Q: What does r2SCAN+rVV10 give for monoclinic Br₈Hg₂Pd (C2/m)?
A: The mean net atomic charge of Hg from Bader analysis is 0.72 e, the mean net atomic charge of Pd from Bader analysis is 0.68 e and the mean net atomic charge of Br from Bader analysis is -0.26 e.

Q: What does r2SCAN+rVV10 give for monoclinic Np₂PuRb₃S₆ (C2/m)?
A: The plutonium 5f occupation number per atom is 5.3, the centre of gravity of the occupied Pu 5f states with respect to the top of the valence band is -0.75 eV, the sulfur 3p occupation number per atom is 4.8 and the centre of gravity of the occupied S 3p states with respect to the top of the valence band is -3.11 eV.

Task: estimate the r²SCAN result for trigonal GaInLa (P3m1).
Answer: volume per atom 26.9 A^3/atom

Q: What does r²SCAN give for tetragonal GaSc₃Zn₂ (P4/mmm)?
A: The worst-axis ρ_0λ is 16.8 ×10⁻¹⁶ Ω m².

Task: estimate the r²SCAN result for orthorhombic CuSbSc₂ (Amm2).
Answer: L* 72, CIELAB a* (+ red, − green) -4, colour coordinate b* -1 and C*_ab 4

Q: What does r²SCAN give for monoclinic F₅K₂Sc (C2/m)?
A: The hole mass 3° off the c-axis is 24 m0, the m*_h,b is 34 m0 and the hole effective mass at 3° from the normal to the bc plane is 39 m0.

Task: estimate the r2SCAN+rVV10 result for rhombohedral Ac₂KS₆U (R3).
Answer: mean net atomic charge of K from Bader analysis 0.81 e, mean net atomic charge of Ac from Bader analysis 2.12 e, mean net atomic charge of U from Bader analysis 2.21 e and mean net atomic charge of S from Bader analysis -1.21 e

Task: estimate the HSE result for trigonal Bi₂Cs₃Na₂Rb (P3m1).
Answer: calculated smallest direct band-gap energy E_g,dir 0.54 eV and calculated band gap including spin-orbit coupling 0.00 eV

Q: What does r²SCAN give for CaNiAsN (P4/nmm)?
A: The total magnetic moment per atom is 0.00 μB per atom.

Task: estimate the r2SCAN+U+rVV10 result for monoclinic (H₃O)Fe(H₅O₂)F₅·2H₂O (Pc).
Answer: hole mass 13° off the c-axis 14 m0 and hole effective mass at 13° from the normal to the bc plane 25 m0

Task: estimate the r2SCAN shifted to the HSE06 gap result for BaIn(BO3)F2 (P63/m).
Answer: static index of refraction (electronic only) 1.69, high-frequency dielectric constant 2.86, refractive index n (λ = 589 nm) 1.71, optical birefringence (λ → ∞) 0.056, optical anisotropy Δn (589 nm) 0.060 and V_d 60

Q: What does r²SCAN give for rhombohedral Ga₂InMg₄ (R3̄m)?
A: The σ_abs/V for a small spherical nanoparticle in water at λ = 400–700 nm is 7.0 μm²/μm³ and the σ_abs/V for a small spherical nanoparticle in water at λ = 700–1350 nm is 1.9 μm²/μm³.

Q: What does r2SCAN+rVV10 give for rhombohedral Cl₈Cs₄NaRb₃ (R3̄m)?
A: The electron DOS effective mass is 0.43 m0, the N_C (300 K) is 7.1e+18 per cm³, the ΔE to next CB is 0.47 eV, the hole effective mass m_h* is 5.6 m0, the valence-band density-of-states effective mass is 13 m0 and the effective valence band density of states (300 K) is 1.1e+21 per cm³.

Q: What does r²SCAN give for tetragonal CuRu₂Zn₉ (P4/mmm)?
A: The ruthenium 4d occupation number per atom is 8.1, the barycentre of the filled part of the Ru 4d band referenced to the Fermi energy is -2.30 eV, the copper 3d occupation number per atom is 9.8, the barycentre of the filled part of the Cu 3d band referenced to the Fermi energy is -3.48 eV, the zinc 3d occupation number per atom is 10 and the barycentre of the filled part of the Zn 3d band referenced to the Fermi energy is -7.80 eV.

Task: estimate the r2SCAN+rVV10 result for monoclinic I₆PuSr (C2/c).
Answer: abs(m_spin) on Pu (SOC) 4.11 Bohr magnetons

Task: estimate the r²SCAN result for AgAu5Al (P4/mmm).
Answer: real part of the dielectric constant at a wavelength of 633 nm -19 and dielectric loss factor ε″ at 633 nm wavelength 6.9

Task: estimate the r²SCAN result for monoclinic Cr₂Rh₈Zn (C2/m).
Answer: ΔH_f -0.13 eV/atom

Q: What does r²SCAN give for orthorhombic FeNiPtTi (Pmmm)?
A: The NN Ni–Pt separation is 2.63 Å and the NN Ti–Fe separation is 2.63 Å.

Q: What does r²SCAN give for tetragonal Hg₃OsSc₄ (P4/mmm)?
A: The Fermi-level DOS including spin-orbit effects is 0.67 per eV per atom.

Task: estimate the HSE result for monoclinic CsGeI₆Ti (C2).
Answer: calculated smallest direct band-gap energy E_g,dir 2.06 eV and calculated band gap including spin-orbit coupling 1.93 eV

Q: What does r2SCAN+U+rVV10 give for monoclinic Cl₆NiU (C2/m)?
A: The abs(m_spin) on Ni (SOC) is 1.67 Bohr magnetons, the abs(m_spin) on U (SOC) is 1.72 Bohr magnetons and the net spin moment with SOC is 0.11 μB per formula unit.

Task: estimate the r2SCAN+SOC result for KSnO(AsO4) (Pna21).
Answer: magnitude of the valence-band spin splitting 0.00 meV and conduction-band spin splitting 0.00 meV

Q: What does HSE give for orthorhombic CaO₄Os (Cmcm)?
A: The calculated bandgap is 0.00 eV.

Q: What does r2SCAN shifted to the HSE06 gap+SOC give for tetragonal BiBrO (P4/nmm)?
A: The direct optical absorption onset E_onset at 1 μm⁻¹ is 3.13 eV, the calculated onset energy in excess of the band gap E_g is 0.44 eV, the direct optical absorption onset E_onset at 10 μm⁻¹ is 3.59 eV, the coefficient of direct absorption for 589 nm light is 0.00 per μm and the photovoltaic efficiency limit of a 0.5 μm film from direct optical transitions is 3.2 %.

Q: What does r²SCAN give for tetragonal Al₄Au₃Ca₂Ga (P4̄m2)?
A: The magnitude of the Ga quadrupole coupling constant is 27.1 MHz and the max. NQR freq. (Ga) is 13.6 MHz.

Q: What does r²SCAN give for orthorhombic GePdZr (Pnma)?
A: The L* is 76, the CIELAB a* (+ red, − green) is 1, the colour coordinate b* is 2 and the C*_ab is 2.

Task: estimate the r²SCAN result for LaY3Ag4 (P4/mmm).
Answer: EFG V_zz (La) -7.60 ×10²¹ V/m², EFG asymmetry (La) 0.00, magnitude of the La quadrupole coupling constant 37.9 MHz and max. NQR freq. (La) 8.12 MHz

Task: estimate the r²SCAN result for hexagonal CuIn₃Mg₃Ni₂ (P6̄2m).
Answer: DOS at E_F 0.27 per eV per atom

Task: estimate the r²SCAN result for monoclinic La₈N₄O₃ (C2/m).
Answer: plasma frequency ω_p 3.10 eV, r.m.s. Fermi speed 4.29 ×10⁵ m/s, ρ·λ 24.2 ×10⁻¹⁶ Ω m², smallest intraband plasma frequency 2.95 eV, largest principal plasma frequency 3.27 eV and ρλ product along the best axis 22.2 ×10⁻¹⁶ Ω m²

Task: estimate the r2SCAN+U result for orthorhombic Ba₄FeO₈Ta (Cmmm).
Answer: abs(m_spin) on Fe (SOC) 4.00 Bohr magnetons

Task: estimate the r²SCAN result for monoclinic BrEu₂O₂ (C2/m).
Answer: 46 component of the elastic stiffness tensor in Voigt notation 5.5 GPa

Task: estimate the r2SCAN+SOC result for trigonal Cs₃F₉Hg₂Pb (P3̄m1).
Answer: magnitude of the valence-band spin splitting 0.00 meV, linear-in-k valence-band spin-splitting parameter 0.00 eV Å, conduction-band spin splitting 0.00 meV and spin-splitting parameter α of the conduction band 0.00 eV Å